Calculated properties

At the r²SCAN level, Rb₃FrSe₂ in No. 115 shows a unit-cell parameter a of 5.804 Å, a length of lattice vector c of 8.208 Å, a mass density of 3.829 g/cm³, an avg. NN distance r_NN of 3.537 Å and a mean nearest-neighbour (NN) distance of selenium for a coordination number of 8 of 3.555 Å.